{"formula": "non-crystalline InGaZnO4", "case": "O atom (neighbours Ga at 1.93 Å (which has 5 O), Zn at 1.93 Å (5 O), Zn at 1.96 Å (3 O), In at 2.54 Å (6 O); 2.88 Å from the defect) at interstitial H (charge -1; as H on metal; nearest metals Zn at 1.6 Å, Zn at 1.7 Å, In at 3.2 Å, In at 3.2 Å and Ga at 3.3 Å)", "xc": "r²SCAN ΔSCF", "remark": "not checked against measurements; a learned potential made the glass; usually not the lowest form at this charge; without the cell's charged background, about 0.2 eV higher per unit of positive charge", "core-level O 1s binding-energy shift (relative to its element's mean in the defect-free film) [eV]": -0.31}